DFT results

monoclinic Al4LiNa3O8 in C2, #5 by r2SCAN => unit cell dimension a 7.570 angstrom, b lattice parameter 7.357 angstrom, lattice constant c 6.899 angstrom
hexagonal Al6LaY in P-6m2, #187 by PBEsol => unit cell dimension a 6.429 angstrom, lattice constant c 4.566 angstrom, crystallographic density D_x 3.960 g/cm3, ⟨d_NN⟩ 2.847 angstrom, minimum atomic pair distance r_min 2.732 angstrom